Calculated properties

Formula, Space group, System, experiment, Theory, Remark, Result
NaBr(100)/CuInTe2(001), -, -, -, r²SCAN+rVV10 with HSE06 band edges, -, valence offset (film less substrate) -1.32 eV; conduction offset (film less substrate) 3.18 eV
MgAl2O4(110)/MnF2(100), -, -, -, r²SCAN+rVV10 with HSE06 band edges, -, valence offset (film less substrate) -0.770 eV; conduction offset (film less substrate) 1.68 eV
SnO2(100)/CuInSe2(110), -, -, "the interface of SnO2 with CuInSe2: valence band offset 2.6 eV (in size, core-level XPS)", r²SCAN+rVV10 with HSE06 band edges, -, valence offset (film less substrate) -2.37 eV; conduction offset (film less substrate) -0.255 eV
R-3 BaSnF6(01-12) on Cmcm CaPtO3(010), -, -, -, r²SCAN+rVV10 with HSE06 band edges, -, valence offset (film less substrate) -4.00 eV; conduction offset (film less substrate) 0.641 eV
Ac1 Fe2 O5 Ra1, P4/mmm, -, -, DFT-r2SCAN, -, density 8.36 g/cm³; energy above competing phases 32 meV/atom; cohesive energy 5.63 eV/atom
"Fm-3m NbN(100) on I4/mcm CuAl2(101), fit 2", -, -, -, r²SCAN+rVV10, -, work of separation 1.74 J/m²; shortest distance across 1.94 Å; contact potential -1.59 eV
"junction between In0.375Ga0.625As0.8125Sb0.1875 and Al0.5Ga0.5As0.25Sb0.75, strained to InP (001)", -, -, -, HSE06+SOC, -, electron barrier from the first layer into the second 0.893 eV; hole barrier from the first layer into the second -0.213 eV; theoretical first layer's gap 0.505 eV; theoretical second layer's gap 1.19 eV
Bi1 La1 O12 Ta2 Y2, P2/c, partner: Ag(111), -, DFT-r2SCAN, -, work of adhesion to Ag(111) by r2SCAN 1.22 J/m²
LaZn(100)/SrSnO3(010), -, -, -, r²SCAN+rVV10, -, shortest distance across 2.07 Å; interface dipole 0.593 eV
Ca in Cu at 550 K, -, -, -, DFT-r2SCAN, -, free energy of segregation to grain boundaries -1.34 eV; segregation energy at the deepest site -1.51 eV; volume added per dissolved atom 14.2 Å³
Mg4 S2 Se5 Te1 Zn4, I-42m, -, -, DFT-r2SCAN, -, electronic permittivity by r2SCAN 5.25
SrSn(001)/KCl(100), -, -, -, r²SCAN+rVV10, -, shortest distance across 3.00 Å; interface dipole 1.28 eV
Fm-3m TiC(100) on Pm-3m RbHgF3(100), -, -, -, r²SCAN+rVV10 with HSE06 band edges, this method failed a lab check: a barrier's change between two metals on one substrate, electron barrier 0.0260 eV; hole barrier 2.20 eV
MgI2(0001)/YVO4(100), -, -, -, r²SCAN+rVV10 with HSE06 band edges, -, valence offset (film less substrate) 1.95 eV; conduction offset (film less substrate) 1.63 eV
YZn(100)/LiCl(100) interface, -, -, -, r²SCAN+rVV10 with HSE06 band edges, this method failed a lab check: a barrier's change between two metals on one substrate, electron barrier 2.23 eV; hole barrier 5.66 eV
"junction between In0.375Ga0.625As0.4375Sb0.5625 and InxAl1−xSb (x = 0.1875), strained to InAs (001)", -, -, -, HSE06+SOC, -, electron barrier from the first layer into the second 0.875 eV; hole barrier from the first layer into the second 0.0720 eV; theoretical first layer's gap 0.323 eV; theoretical second layer's gap 1.27 eV